Computed values

Zr2RhNi6 [C2/m], (001) surface, 18.0 Å film; BEEF-vdW (remark: doubtful: it includes the strain energy of another functional's geometry); surface energy 2.16 J/m²
Pt4Cu3Al [C2/m], (100) surface, 7.9 Å film; EAM (force field); surface energy 2.28 J/m²
Ba2MgBi2 [Cmc21, No. 36], (100) facet, 9.9 Å thick; MS-PBEl (remark: doubtful: it includes the strain energy of another functional's geometry); surface energy 0.58 J/m²
AgCu2Al4 [I4mm], (100) surface, 6.9 Å film; r2SCAN (remark: doubtful: it includes the strain energy of another functional's geometry); surface energy 1.20 J/m²